{"compound": "SrZrPb2O7", "space_group": "C2", "method": "SevenNet-l3i5 (machine-learned potential)", "G_Hill [GPa]": 45.14, "Young's modulus (Voigt–Reuss–Hill average) [GPa]": 116.3, "Poisson's ratio from the Hill-averaged bulk and shear moduli": 0.289, "polycrystalline longitudinal sound velocity [km s⁻¹]": 4.575, "transverse sound velocity vt of the polycrystalline aggregate [km s⁻¹]": 2.494, "θD from elastic constants [K]": 338.3}
{"compound": "MgPb2SnTe4", "space_group": "P2/m", "method": "PET-OMat-S (machine-learned potential)", "G_Hill [GPa]": 21.48, "Young's modulus (Voigt–Reuss–Hill average) [GPa]": 54.64, "Poisson's ratio from the Hill-averaged bulk and shear moduli": 0.272, "polycrystalline longitudinal sound velocity [km s⁻¹]": 3.177, "transverse sound velocity vt of the polycrystalline aggregate [km s⁻¹]": 1.778, "θD from elastic constants [K]": 184.4}
{"compound": "ZnCd3Te2S2", "space_group": "Pmm2, #25", "method": "Stillinger-Weber (force field)", "G_Hill [GPa]": 26.90, "Young's modulus (Voigt–Reuss–Hill average) [GPa]": 69.36, "max. Γ phonon freq. (computed cell) [1/cm]": 402.6, "Cd3ZnS4–Cd3ZnTe4 mixing energy (Pmm2 endmembers as reference) [meV/atom]": 35.87, "Poisson's ratio from the Hill-averaged bulk and shear moduli": 0.289, "polycrystalline longitudinal sound velocity [km s⁻¹]": 4.096}
{"compound": "ScNbO4", "space_group": "C2/c", "method": "PET-OMat-S (machine-learned potential)", "G_Hill [GPa]": 49.88, "Young's modulus (Voigt–Reuss–Hill average) [GPa]": 134.6, "Poisson's ratio from the Hill-averaged bulk and shear moduli": 0.349, "polycrystalline longitudinal sound velocity [km s⁻¹]": 6.641, "transverse sound velocity vt of the polycrystalline aggregate [km s⁻¹]": 3.194, "θD from elastic constants [K]": 474.7}
{"compound": "Ga2In2P3As", "space_group": "Cmm2, #35", "method": "DFT (PBEsol)", "G_Hill [GPa]": 38.54, "Young's modulus (Voigt–Reuss–Hill average) [GPa]": 97.97, "Poisson's ratio from the Hill-averaged bulk and shear moduli": 0.271, "empirically estimated Vickers hardness [GPa]": 5.819, "polycrystalline longitudinal sound velocity [km s⁻¹]": 5.062}
{"compound": "europium molybdenum cobalt phosphide EuMoCoP2", "space_group": "I-4m2, #119", "method": "MACE-MPA-0 (machine-learned potential)", "G_Hill [GPa]": 42.18, "Young's modulus (Voigt–Reuss–Hill average) [GPa]": 100.8, "elastic stiffness constant C11 [GPa]": 148.3, "elastic stiffness constant C12 [GPa]": 82.01, "elastic stiffness constant C13 [GPa]": 31.64, "elastic stiffness constant C33 [GPa]": 41.18}
{"compound": "HfZr3O8", "space_group": "C222", "method": "DFT (PBEsol)", "G_Hill [GPa]": 40.00, "Young's modulus (Voigt–Reuss–Hill average) [GPa]": 111.9, "Poisson's ratio from the Hill-averaged bulk and shear moduli": 0.399, "polycrystalline longitudinal sound velocity [km s⁻¹]": 6.476, "transverse sound velocity vt of the polycrystalline aggregate [km s⁻¹]": 2.653}
{"compound": "indium gallium aluminum phosphide In2Ga3AlP6", "space_group": "Pmm2, #25", "method": "PET-MAD-S 1.6 (machine-learned potential)", "G_Hill [GPa]": 42.03, "Young's modulus (Voigt–Reuss–Hill average) [GPa]": 106.0, "Poisson's ratio from the Hill-averaged bulk and shear moduli": 0.261, "empirically estimated Vickers hardness [GPa]": 6.347, "polycrystalline longitudinal sound velocity [km s⁻¹]": 5.630, "transverse sound velocity vt of the polycrystalline aggregate [km s⁻¹]": 3.203}
{"compound": "TiHf3C2N2", "space_group": "P4mm, #99", "method": "MACE-MPA-0 (machine-learned potential)", "G_Hill [GPa]": 179.8, "Young's modulus (Voigt–Reuss–Hill average) [GPa]": 443.2, "elastic stiffness constant C11 [GPa]": 522.2, "elastic stiffness constant C12 [GPa]": 169.0, "elastic stiffness constant C13 [GPa]": 145.2, "elastic stiffness constant C33 [GPa]": 527.1}
{"compound": "ordered In0.75Ga0.25Sb", "space_group": "Pmm2, #25", "method": "DFT (PBEsol)", "G_Hill [GPa]": 21.67, "Young's modulus (Voigt–Reuss–Hill average) [GPa]": 55.92, "Poisson's ratio from the Hill-averaged bulk and shear moduli": 0.290, "empirically estimated Vickers hardness [GPa]": 3.272, "polycrystalline longitudinal sound velocity [km s⁻¹]": 3.601, "transverse sound velocity vt of the polycrystalline aggregate [km s⁻¹]": 1.957}
{"compound": "CaPdGaGe", "space_group": "R3m", "method": "PET-MAD-S 1.6 (machine-learned potential)", "G_Hill [GPa]": 24.93, "Young's modulus (Voigt–Reuss–Hill average) [GPa]": 66.81, "elastic stiffness constant C11 [GPa]": 127.6, "elastic stiffness constant C12 [GPa]": 85.70, "elastic stiffness constant C13 [GPa]": 37.06, "elastic stiffness constant C33 [GPa]": 85.57}
{"compound": "intermetallic Ru3Ni2Al5", "space_group": "P4/mmm, #123", "method": "MACE-MPA-0 (machine-learned potential)", "G_Hill [GPa]": 102.8, "Young's modulus (Voigt–Reuss–Hill average) [GPa]": 259.6, "elastic stiffness constant C11 [GPa]": 304.8, "elastic stiffness constant C12 [GPa]": 121.5, "elastic stiffness constant C13 [GPa]": 116.9, "elastic stiffness constant C33 [GPa]": 315.0}
{"compound": "tantalum hafnium vanadium carbide Ta3HfV2C6", "space_group": "P4mm, #99", "method": "PET-OMat-S (machine-learned potential)", "G_Hill [GPa]": 178.4, "Young's modulus (Voigt–Reuss–Hill average) [GPa]": 442.2, "elastic stiffness constant C11 [GPa]": 526.9, "elastic stiffness constant C12 [GPa]": 203.3, "elastic stiffness constant C13 [GPa]": 129.9, "elastic stiffness constant C33 [GPa]": 563.2}
{"compound": "Zn2GeSiP4", "space_group": "I-4", "method": "PET-OMAD-S+D3(BJ) (machine-learned potential)", "G_Hill [GPa]": 50.59, "Young's modulus (Voigt–Reuss–Hill average) [GPa]": 128.1, "elastic stiffness constant C11 [GPa]": 137.0, "elastic stiffness constant C12 [GPa]": 69.01, "elastic stiffness constant C13 [GPa]": 68.75, "elastic stiffness constant C33 [GPa]": 134.1}
{"compound": "Al4NP2As", "space_group": "Pm, #6", "method": "DFT (PBEsol)", "G_Hill [GPa]": 47.54, "Young's modulus (Voigt–Reuss–Hill average) [GPa]": 122.3, "Poisson's ratio from the Hill-averaged bulk and shear moduli": 0.286, "empirically estimated Vickers hardness [GPa]": 7.178, "polycrystalline longitudinal sound velocity [km s⁻¹]": 7.271, "transverse sound velocity vt of the polycrystalline aggregate [km s⁻¹]": 3.981}
{"compound": "Ga2In2AsSbP2", "space_group": "Pm, #6", "method": "PET-OMat-S (machine-learned potential)", "G_Hill [GPa]": 31.10, "Young's modulus (Voigt–Reuss–Hill average) [GPa]": 78.37, "max. Γ phonon freq. (computed cell) [1/cm]": 333.5, "In2Ga2AsSb3–In2Ga2AsP3 mixing energy (Pm endmembers as reference) [meV/atom]": 8.477, "Poisson's ratio from the Hill-averaged bulk and shear moduli": 0.260, "empirically estimated Vickers hardness [GPa]": 4.696}
{"compound": "Cd5MgSe4Te2", "space_group": "P31m, #157", "method": "PET-OMat-S+D3(BJ) (machine-learned potential)", "G_Hill [GPa]": 12.91, "Young's modulus (Voigt–Reuss–Hill average) [GPa]": 35.40, "elastic stiffness constant C11 [GPa]": 64.11, "elastic stiffness constant C12 [GPa]": 39.67, "elastic stiffness constant C13 [GPa]": 32.74, "elastic stiffness constant C33 [GPa]": 74.80}
{"compound": "MoCu2Al", "space_group": "P4mm", "method": "MACE-MPA-0 (machine-learned potential)", "G_Hill [GPa]": 50.72, "Young's modulus (Voigt–Reuss–Hill average) [GPa]": 138.4, "elastic stiffness constant C11 [GPa]": 260.9, "elastic stiffness constant C12 [GPa]": 149.1, "elastic stiffness constant C13 [GPa]": 153.4, "elastic stiffness constant C33 [GPa]": 163.1}
{"compound": "lithium magnesium gallium oxide LiMgGaO3", "space_group": "Imm2, #44", "method": "MACE-MPA-0+D3(BJ) (machine-learned potential)", "G_Hill [GPa]": 109.5, "Young's modulus (Voigt–Reuss–Hill average) [GPa]": 266.1, "Poisson's ratio from the Hill-averaged bulk and shear moduli": 0.215, "polycrystalline longitudinal sound velocity [km s⁻¹]": 8.067, "transverse sound velocity vt of the polycrystalline aggregate [km s⁻¹]": 4.861, "θD from elastic constants [K]": 772.4}
{"compound": "CuGeAs2", "space_group": "I-42d, #122", "method": "PET-OMAD-S (machine-learned potential)", "G_Hill [GPa]": 12.07, "Young's modulus (Voigt–Reuss–Hill average) [GPa]": 34.35, "elastic stiffness constant C11 [GPa]": 82.26, "elastic stiffness constant C12 [GPa]": 75.44, "elastic stiffness constant C13 [GPa]": 66.55, "elastic stiffness constant C33 [GPa]": 85.65}
{"compound": "LaY4Ta2O12", "space_group": "Cm", "method": "DFT (PBEsol)", "G_Hill [GPa]": 68.34, "Young's modulus (Voigt–Reuss–Hill average) [GPa]": 179.3, "max. Γ phonon freq. (computed cell) [1/cm]": 750.7, "La5Ta2O12–Y5Ta2O12 mixing energy (C2/m endmembers as reference) [meV/atom]": 15.07, "Poisson's ratio from the Hill-averaged bulk and shear moduli": 0.312, "polycrystalline longitudinal sound velocity [km s⁻¹]": 6.086}
{"compound": "Sn2GeS2Se4", "space_group": "P3m1, #156", "method": "PET-OMAD-S+D3(BJ) (machine-learned potential)", "remark": "doubtful: it relaxed to a cell whose proportions differ from the given one's by over 8%", "G_Hill [GPa]": 21.39, "Young's modulus (Voigt–Reuss–Hill average) [GPa]": 55.66, "elastic stiffness constant C11 [GPa]": 114.4, "elastic stiffness constant C12 [GPa]": 42.36, "elastic stiffness constant C13 [GPa]": 32.16, "elastic stiffness constant C33 [GPa]": 41.02}
{"compound": "Ca2NaKF2Br4", "space_group": "Amm2, #38", "method": "SevenNet-0 (machine-learned potential)", "G_Hill [GPa]": 8.80, "Young's modulus (Voigt–Reuss–Hill average) [GPa]": 23.16, "Poisson's ratio from the Hill-averaged bulk and shear moduli": 0.317, "polycrystalline longitudinal sound velocity [km s⁻¹]": 3.352, "transverse sound velocity vt of the polycrystalline aggregate [km s⁻¹]": 1.737, "θD from elastic constants [K]": 189.6}
{"compound": "Rh2YGeAs", "space_group": "I4mm, #107", "method": "MACE-MPA-0 (machine-learned potential)", "G_Hill [GPa]": 42.55, "Young's modulus (Voigt–Reuss–Hill average) [GPa]": 114.6, "elastic stiffness constant C11 [GPa]": 195.4, "elastic stiffness constant C12 [GPa]": 76.46, "elastic stiffness constant C13 [GPa]": 97.54, "elastic stiffness constant C33 [GPa]": 185.1}